formula  space group  functional  remark  result
Dy6ReO12  P21/c, no. 14  DFT-HSE06  4f levels left out  theoretical direct band gap 1.87 eV
LiCuO2  P21/c, no. 14  r2SCAN+U  -  net magnetic moment μ 0.00 μB per atom